First-principles data

B20 PtAl
functional: r2SCAN meta-GGA
rms displacement along one axis at 0 K (Pt): 0.030 Å
rms displacement along one axis at 0 K (Al): 0.048 Å

Sr11In7 [Fm-3m]
functional: r2SCAN meta-GGA
rms displacement along one axis at 0 K (Sr): 0.052 Å
rms displacement along one axis at 0 K (In): 0.047 Å

SrZn(OH)4·H2O [P-1, #2]
functional: r2SCAN meta-GGA
rms displacement along one axis at 0 K (Sr): 0.045 Å
rms displacement along one axis at 0 K (Zn): 0.049 Å
rms displacement along one axis at 0 K (O): 0.070 Å
rms displacement along one axis at 0 K (H): 0.142 Å

Na4CoTeO6 [P2/c, #13]
functional: r²SCAN+U
rms displacement along one axis at 0 K (Na): 0.063 Å
rms displacement along one axis at 0 K (Co): 0.041 Å
rms displacement along one axis at 0 K (Te): 0.029 Å
rms displacement along one axis at 0 K (O): 0.054 Å

tetragonal Nd2MoO6 [I4_1/acd, #142]
functional: r2SCAN meta-GGA
rms displacement along one axis at 0 K (Nd): 0.031 Å
rms displacement along one axis at 0 K (Mo): 0.037 Å
rms displacement along one axis at 0 K (O): 0.059 Å

Sr2Ag2ZrS5 [C2/m, #12]
functional: r2SCAN meta-GGA
rms displacement along one axis at 0 K (Ag): 0.058 Å
rms displacement along one axis at 0 K (Sr): 0.045 Å
rms displacement along one axis at 0 K (Zr): 0.043 Å
rms displacement along one axis at 0 K (S): 0.054 Å

BaCuAs [P6_3/mmc, #194]
functional: r²SCAN+rVV10
rms displacement along one axis at 0 K (Ba): 0.039 Å
rms displacement along one axis at 0 K (Cu): 0.048 Å
rms displacement along one axis at 0 K (As): 0.042 Å

ZnTeO3 [Pbca, #61]
functional: r2SCAN meta-GGA
rms displacement along one axis at 0 K (Zn): 0.045 Å
rms displacement along one axis at 0 K (Te): 0.035 Å
rms displacement along one axis at 0 K (O): 0.062 Å

BeIn2S4 [I-42m, #121]
functional: r2SCAN meta-GGA
rms displacement along one axis at 0 K (Be): 0.070 Å
rms displacement along one axis at 0 K (In): 0.041 Å
rms displacement along one axis at 0 K (S): 0.053 Å

Al2BiSb [I-42d, #122]
functional: r²SCAN+rVV10
rms displacement along one axis at 0 K (Al): 0.055 Å
rms displacement along one axis at 0 K (Bi): 0.036 Å
rms displacement along one axis at 0 K (Sb): 0.040 Å

YZrO3 [C2, #5]
functional: r2SCAN meta-GGA
rms displacement along one axis at 0 K (Y): 0.034 Å
rms displacement along one axis at 0 K (Zr): 0.034 Å
rms displacement along one axis at 0 K (O): 0.055 Å

Li2BaMg(PO4)2 [P-3, #147]
functional: r2SCAN meta-GGA
rms displacement along one axis at 0 K (Li): 0.086 Å
rms displacement along one axis at 0 K (Ba): 0.035 Å
rms displacement along one axis at 0 K (Mg): 0.051 Å
rms displacement along one axis at 0 K (P): 0.039 Å
rms displacement along one axis at 0 K (O): 0.056 Å

NbNiSi [Pnma, #62]
functional: r2SCAN meta-GGA
rms displacement along one axis at 0 K (Nb): 0.033 Å
rms displacement along one axis at 0 K (Ni): 0.040 Å
rms displacement along one axis at 0 K (Si): 0.044 Å

AgCu2NbSe4 [P-42m, #111]
functional: r²SCAN+rVV10
rms displacement along one axis at 0 K (Ag): 0.049 Å
rms displacement along one axis at 0 K (Cu): 0.050 Å
rms displacement along one axis at 0 K (Nb): 0.035 Å
rms displacement along one axis at 0 K (Se): 0.043 Å

ZnMn2S4 [Fd-3m, #227]
functional: r2SCAN meta-GGA
rms displacement along one axis at 0 K (Zn): 0.047 Å
rms displacement along one axis at 0 K (Mn): 0.046 Å
rms displacement along one axis at 0 K (S): 0.054 Å

BaMnAlF7 [C2/c]
functional: r²SCAN+U
rms displacement along one axis at 0 K (Ba): 0.039 Å
rms displacement along one axis at 0 K (Mn): 0.047 Å
rms displacement along one axis at 0 K (Al): 0.046 Å
rms displacement along one axis at 0 K (F): 0.065 Å

La3Ga5SiO14 [P3, #143]
functional: r2SCAN meta-GGA
rms displacement along one axis at 0 K (La): 0.035 Å
rms displacement along one axis at 0 K (Ga): 0.039 Å
rms displacement along one axis at 0 K (Si): 0.042 Å
rms displacement along one axis at 0 K (O): 0.060 Å

Sc2GeS4 [Pnma, #62]
functional: r2SCAN meta-GGA
rms displacement along one axis at 0 K (Sc): 0.048 Å
rms displacement along one axis at 0 K (Ge): 0.056 Å
rms displacement along one axis at 0 K (S): 0.053 Å

CaV2O4 [Fddd]
functional: r²SCAN+U
rms displacement along one axis at 0 K (Ca): 0.046 Å
rms displacement along one axis at 0 K (V): 0.039 Å
rms displacement along one axis at 0 K (O): 0.054 Å

Na3FeS3 [P2_1/c, #14]
functional: r2SCAN meta-GGA
rms displacement along one axis at 0 K (Na): 0.076 Å
rms displacement along one axis at 0 K (Fe): 0.047 Å
rms displacement along one axis at 0 K (S): 0.061 Å

K2Co3V2O8(OH)2 [C2/m]
functional: r²SCAN+U
rms displacement along one axis at 0 K (K): 0.060 Å
rms displacement along one axis at 0 K (Co): 0.043 Å
rms displacement along one axis at 0 K (V): 0.039 Å
rms displacement along one axis at 0 K (O): 0.060 Å
rms displacement along one axis at 0 K (H): 0.129 Å

NaBaP [P-62m, #189]
functional: r²SCAN+rVV10
rms displacement along one axis at 0 K (Na): 0.071 Å
rms displacement along one axis at 0 K (Ba): 0.041 Å
rms displacement along one axis at 0 K (P): 0.057 Å

RuSiP3O11 [R-3c, #167]
functional: r2SCAN meta-GGA
rms displacement along one axis at 0 K (Ru): 0.032 Å
rms displacement along one axis at 0 K (Si): 0.042 Å
rms displacement along one axis at 0 K (P): 0.040 Å
rms displacement along one axis at 0 K (O): 0.058 Å

TlTmS2 [R-3m, #166]
functional: r²SCAN+rVV10
rms displacement along one axis at 0 K (Tl): 0.045 Å
rms displacement along one axis at 0 K (Tm): 0.034 Å
rms displacement along one axis at 0 K (S): 0.051 Å